In5Zr4Mg (P4/mmm) was studied in GGA-PBEsol, where its computed energy band gap equals 0.0 eV.
Within GW (G0W0@HSE06), AlCsS2 (C2/c) (-2.25% uniaxial deformation along [010], cell otherwise fixed) is found to have a computed energy band gap of 5.7 eV.
lithium hexafluorohafnate (Li2HfF6) (P312) was studied in MS-B86bl, where its computed energy band gap equals 7.9 eV.
MnCr2ZrO8 (Cm) was studied in HSE03, where its computed energy band gap equals 1.1 eV.
Within HSE, GaInRb2As2O (Cm) (external pressure of 2 GPa) is found to have a computed energy band gap of 1.9 eV.
Within B1WC, MnCs2F5 (P4/mmm) (biaxially strained by +1.5% in the (001) plane) (remark: not the ground state; doubtful) is found to have a computed energy band gap of 2.6 eV.
SnGe5N8 (F-43m) was studied in MVS, where its computed energy band gap equals 3.0 eV.
Within HSE, SnMgP2O8 (C2/m) ((010) biaxial strain, ε∥ = +1%, ε⊥ = 0) is found to have a computed energy band gap of 4.9 eV.
C2N2Te3 (Pnma) ((100) biaxial strain, ε∥ = +3.6%, ε⊥ = 0) was studied in HSEsol, where its computed energy band gap equals 2.3 eV.
Hg5S3Se2 (Cm) (+2.4% uniaxial deformation along [010], cell otherwise fixed) was studied in PBE0, where its computed energy band gap equals 0.6 eV.
Within r²SCAN, Sc3P2Bi (P63/mmc) (-3% [0001] uniaxial strain) is found to have a computed energy band gap of 0.0 eV.
Within DFT-LDA, Sr2N (R-3m) (on the lattice of Ca2N) is found to have a computed energy band gap of 0.0 eV.
Ca3Sr2Ba (P4/mmm) was studied in HSE, where its computed energy band gap equals 0.0 eV.
Within HSE06@PBE, AlIn2P3 (Cm) is found to have a computed energy band gap of 2.2 eV.
Within DD-r²SCANH, Sc2GeO5 (C2/c) (+1% [010] uniaxial strain) is found to have a computed energy band gap of 7.5 eV.
Ga2Ir3Sr (P6/mmm) (sheared by +3.38% between the [1-100] and [11-20] axes) was studied in HSE, where its computed energy band gap equals 0.0 eV.
Within rVV10, C4MnNS5 (C2/c) is found to have a computed energy band gap of 1.2 eV.
Within r²SCAN+rVV10, ZnWO4 (C2/c) is found to have a computed energy band gap of 3.4 eV.
TiCa2O4 (P4122) (+1% [001] uniaxial strain) was studied in HSE, where its computed energy band gap equals 4.9 eV.
Cu3SrO4 (P4/mmm) was studied in r²SCAN, where its computed energy band gap equals 0.0 eV.
Within optB88-vdW, SrGeV2O8 (P-3) is found to have a computed energy band gap of 3.2 eV.
Within HSEsol, Sn3Ba8GeP8 (P1) (biaxially strained by -2.4% in the (001) plane) is found to have a computed energy band gap of 0.7 eV.
Experimentally, unstrained Sn2Ir (Fm-3m) has a band gap of 0 eV (a metal, no gap). Within GGA-PBEsol, Sn2Ir (Fm-3m) (biaxially strained by +0.8% in the (001) plane) is found to have a computed energy band gap of 0.0 eV.
Hg2SeTe (P-4m2) (P-4m2 chemical order, 67% hetero-pairs) was studied in GGA-PBEsol, where its computed energy band gap equals 0.0 eV.
Within HSE, BiLa6SbO6 (Cm) is found to have a computed energy band gap of 1.1 eV.
Within HSE06+D3, Sb4As2TeS3 (Cm) is found to have a computed energy band gap of 0.6 eV.
Mg2TaN3 (C2/c) was studied in HSE, where its computed energy band gap equals 2.7 eV.
Mo2CrC2 (R-3m) (cell parameters taken from VMo2C2) was studied in HSE, where its computed energy band gap equals 0.0 eV.
Ba3Nb2SnO9 (P-3m1) (+2% biaxial strain in the (10-10) plane) was studied in PBEsol+DMFT, where its computed energy band gap equals 0.0 eV.
Within GGA-PBEsol, BaLuLiS2Te (Cmcm) is found to have a computed energy band gap of 0.9 eV.
Within LAK, HfNi2Si (Pmma) is found to have a computed energy band gap of 0.0 eV.
Within GFN1-xTB (tight binding), GaB5P6 (P3m1) (+3% biaxial strain in the (10-10) plane, other dimensions held) is found to have a computed energy band gap of 0.0 eV.